First-principles data

diffusion of the pair of substitutional Cl and a vacancy on Ru sites along the Σ5 (210)[001] symmetric tilt grain boundary in CsCl-type RuAl | DFT (PBEsol) (remark: not checked against measurements) | segregation energy relative to the same defect in bulk RuAl (negative = favourable): -1.82 eV